{"compound": "ScTi2N3", "space_group": "Immm", "method": "r2SCAN meta-GGA", "phonon energy below which half of the resistivity at 77 K lies [meV]": 23}
{"compound": "Tb2Au2In", "space_group": "P4/mbm", "method": "r2SCAN meta-GGA", "phonon energy below which half of the resistivity at 77 K lies [meV]": 6.3}
{"compound": "h-ScRuSi", "method": "r2SCAN meta-GGA", "phonon energy below which half of the resistivity at 77 K lies [meV]": 19}
{"compound": "Au5Sn", "space_group": "R32", "method": "r2SCAN meta-GGA", "phonon energy below which half of the resistivity at 77 K lies [meV]": 5.2}
{"compound": "Pt5SnP", "space_group": "P4/mmm", "method": "PBEsol + spin-orbit coupling", "phonon energy below which half of the resistivity at 77 K lies [meV]": 7.2}
{"compound": "Li2IrIn", "space_group": "F-43m", "method": "r2SCAN meta-GGA", "phonon energy below which half of the resistivity at 77 K lies [meV]": 7.0}
{"compound": "CrSi2-type HfSn2", "method": "r2SCAN meta-GGA", "phonon energy below which half of the resistivity at 77 K lies [meV]": 11}
{"compound": "ordered ScSe0.25S0.75", "space_group": "P63/mmc", "method": "r2SCAN meta-GGA", "phonon energy below which half of the resistivity at 77 K lies [meV]": 18}
{"compound": "HfAu", "space_group": "P4/nmm", "method": "PBEsol + spin-orbit coupling", "phonon energy below which half of the resistivity at 77 K lies [meV]": 10}
{"compound": "Ti6Ge5", "space_group": "Ibam", "method": "r2SCAN meta-GGA", "phonon energy below which half of the resistivity at 77 K lies [meV]": 17}
{"compound": "BaRhIn2", "space_group": "Cmcm", "method": "r2SCAN meta-GGA", "phonon energy below which half of the resistivity at 77 K lies [meV]": 9.5}
{"compound": "YRhAl", "space_group": "Pnma", "method": "r2SCAN meta-GGA", "phonon energy below which half of the resistivity at 77 K lies [meV]": 12}
{"compound": "CuAl2-type Ta2Ni", "space_group": "I4/mcm", "method": "PBEsol + spin-orbit coupling", "phonon energy below which half of the resistivity at 77 K lies [meV]": 13}
{"compound": "Sc2Ni3Si", "space_group": "P63/mmc", "method": "r2SCAN meta-GGA", "phonon energy below which half of the resistivity at 77 K lies [meV]": 20}
{"compound": "CuInSn", "space_group": "F-43m", "method": "PBEsol + spin-orbit coupling", "phonon energy below which half of the resistivity at 77 K lies [meV]": 11}
{"compound": "Ca3Ir4Ge4", "space_group": "I-43m", "method": "r2SCAN meta-GGA", "phonon energy below which half of the resistivity at 77 K lies [meV]": 11}
{"compound": "SrCo2Al9", "space_group": "P6/mmm", "method": "r2SCAN meta-GGA", "phonon energy below which half of the resistivity at 77 K lies [meV]": 14}
{"compound": "PtSi2", "space_group": "Pnnm", "method": "r2SCAN meta-GGA", "phonon energy below which half of the resistivity at 77 K lies [meV]": 12}
{"compound": "WRu3", "space_group": "P-6m2", "method": "PBEsol + spin-orbit coupling", "phonon energy below which half of the resistivity at 77 K lies [meV]": 18}
{"compound": "Ni3Sn4", "space_group": "R-3m", "method": "PBEsol + spin-orbit coupling", "phonon energy below which half of the resistivity at 77 K lies [meV]": 12}
{"compound": "LaMg4Cu", "space_group": "P-62m", "method": "r2SCAN meta-GGA", "phonon energy below which half of the resistivity at 77 K lies [meV]": 10}
{"compound": "AlB2-type MgB2", "space_group": "P6/mmm", "method": "r2SCAN meta-GGA", "phonon energy below which half of the resistivity at 77 K lies [meV]": 33}
{"compound": "Pt2Te", "space_group": "P63/mmc", "method": "PBEsol + spin-orbit coupling", "phonon energy below which half of the resistivity at 77 K lies [meV]": 9.5}
{"compound": "Pt4Si", "space_group": "P4/nmm", "method": "r2SCAN meta-GGA", "phonon energy below which half of the resistivity at 77 K lies [meV]": 11}
{"compound": "Nb2GaC", "space_group": "R3m", "method": "r2SCAN meta-GGA", "phonon energy below which half of the resistivity at 77 K lies [meV]": 17}
{"compound": "LiPtGa2", "space_group": "Fm-3m", "method": "r2SCAN meta-GGA", "phonon energy below which half of the resistivity at 77 K lies [meV]": 7.7}
{"compound": "inverse perovskite Lu3InN", "method": "r2SCAN meta-GGA", "phonon energy below which half of the resistivity at 77 K lies [meV]": 12}
{"compound": "DyIr2Si2", "space_group": "I4/mmm", "method": "r2SCAN meta-GGA", "phonon energy below which half of the resistivity at 77 K lies [meV]": 12}
{"compound": "Pr2Ni2Sn", "space_group": "Immm", "method": "r2SCAN meta-GGA", "phonon energy below which half of the resistivity at 77 K lies [meV]": 8.9}
{"compound": "Nb4Ni2N", "space_group": "Fd-3m", "method": "r2SCAN meta-GGA", "phonon energy below which half of the resistivity at 77 K lies [meV]": 17}
{"compound": "YScZn2Sn2", "space_group": "P63/mmc", "method": "r2SCAN meta-GGA", "phonon energy below which half of the resistivity at 77 K lies [meV]": 14}
{"compound": "Mg2Pd", "space_group": "Fd-3m", "method": "r2SCAN meta-GGA", "phonon energy below which half of the resistivity at 77 K lies [meV]": 12}